{"formula": "ScGe2TaO8", "sg": "I-4", "case": "W substituting for Ta, 1 in 4", "xc": "r²SCAN", "energy of substitution [eV]": 3.99}
{"formula": "AgHfZn", "case": "(100)-oriented film, thickness ≈ 8 Å, indices referred to the ordered cell", "xc": "optB86b-vdW", "electronic DOS in a window of about ±0.2 eV centered on the Fermi energy [states/eV per atom]": 0.831}